Simulation summary

compound & space group & method & density of states within about 0.2 eV of the Fermi level [states/eV per atom] & shear modulus (Hill average) [GPa] & Young's modulus (Hill average) [GPa] & Poisson's ratio (Hill average) & longitudinal speed of sound in a polycrystal [km/s] & transverse speed of sound in a polycrystal [km/s] \\
\hline
Ir2Hg5 & C2/m, No. 12 & PBEsol & 0.623 & 24.06 & 66.76 & 0.388 & 2.940 & 1.259 \\